1. orthorhombic O6PbSnTi2 [Amm2], +3.6% (001) biaxial strain, out-of-plane dimension fixed: PBEsol total (electronic + ionic) dielectric constant 45.3
2. monoclinic BiO2 [C2/c], uniaxial [001] strain of +3%: r2SCAN+D4 total (electronic + ionic) dielectric constant 25.8
3. cubic AlP: r2SCAN total (electronic + ionic) dielectric constant 9.5 [expt.: static permittivity 9.8 (300 K)]
4. Zn3MoO6 [R3], +2% biaxial strain in the (0001) plane: r2SCAN (remark: doubtful: two programs disagree under PBEsol) total (electronic + ionic) dielectric constant 17.2
5. rhombohedral CaHfO3 [R-3]: r2SCAN total (electronic + ionic) dielectric constant 13.0
6. RbCa2O6At [R-3], on the lattice of RbSr2O6At: PBEsol (remark: doubtful) total (electronic + ionic) dielectric constant 11.0
7. monoclinic Al2KRbS4 [Pm]: PBEsol total (electronic + ionic) dielectric constant 9.2
8. MgCd2Be2Te5 [I-4m2], +3.38% shear strain between [001] and [110]: r2SCAN total (electronic + ionic) dielectric constant 9.5
9. trigonal MgO8Zn7 [P3m1], (0001) in-plane biaxial strain of +1.5%: PBEsol (remark: doubtful) total (electronic + ionic) dielectric constant 9.8
10. rhombohedral LaNSSr [R3m]: PBEsol total (electronic + ionic) dielectric constant 25.5
11. Sr3SiO5 [P-43m]: PBEsol total (electronic + ionic) dielectric constant 10.4
12. tetragonal FNaPbTe [P4/nmm], under 6 GPa pressure: r2SCAN total (electronic + ionic) dielectric constant 42.3
13. rhombohedral LuMg2NbO6 [R3]: r2SCAN total (electronic + ionic) dielectric constant 17.1
14. tetragonal AlBe2CuTe4 [I-42m], under 3 GPa pressure: PBEsol total (electronic + ionic) dielectric constant 9.9
15. rhombohedral Se3Sr4Te [R-3m]: PBEsol total (electronic + ionic) dielectric constant 11.6
16. tetragonal Ac2Br2SSe [P-4m2], (001) in-plane biaxial strain of +1%: r2SCAN total (electronic + ionic) dielectric constant 13.5
17. Ba2ZnH6 [P-3m1]: PBEsol total (electronic + ionic) dielectric constant 15.6
18. zincblende MgSe, +3% (001) biaxial strain, out-of-plane dimension fixed: r2SCAN total (electronic + ionic) dielectric constant 7.1
19. triclinic AlCdInSe3Te [P1]: PBEsol (remark: doubtful) total (electronic + ionic) dielectric constant 11.1
20. monoclinic Al4InSb5 [Cm], same cell size and shape as GaAl4Sb5: r2SCAN total (electronic + ionic) dielectric constant 12.0
21. Cs2FCl [R-3m]: PBEsol total (electronic + ionic) dielectric constant 7.9
22. orthorhombic AlCdNO [Pmc21], same cell size and shape as ZnAlNO: PBEsol total (electronic + ionic) dielectric constant 8.2
23. monoclinic AsAuO2 [P21/m]: r2SCAN (remark: doubtful: it relaxed to a cell whose proportions differ from the given one's by over 8%) total (electronic + ionic) dielectric constant 12.7
24. BaSnF6 [R-3m], +1% uniaxial strain along [11-20]: r2SCAN total (electronic + ionic) dielectric constant 8.6
25. tetragonal GeN4SiSr2 [I-4]: PBEsol total (electronic + ionic) dielectric constant 14.9
26. monoclinic Al4InP2Sb3 [Cm]: PBEsol (remark: doubtful) total (electronic + ionic) dielectric constant 14.0
27. AgGaSe2O8 [C2/m], -3% biaxial strain in the (001) plane, other dimensions held: r2SCAN+D3(BJ)-ATM total (electronic + ionic) dielectric constant 8.2
28. Sr2TaNbF14 [Pm]: r2SCAN total (electronic + ionic) dielectric constant 8.5
29. CsRbNa2Ti2O6 [Amm2], +3.6% uniaxial strain along [100]: PBEsol total (electronic + ionic) dielectric constant 12.9
30. Ca3MgAs2N6 [P1]: PBEsol total (electronic + ionic) dielectric constant 11.3
31. monoclinic CsFH [C2/m], under 3 GPa pressure: SOGGA total (electronic + ionic) dielectric constant 6.0
32. trigonal S2Si [P3221], under 3 GPa pressure: r2SCAN+D3(BJ)-ATM total (electronic + ionic) dielectric constant 8.6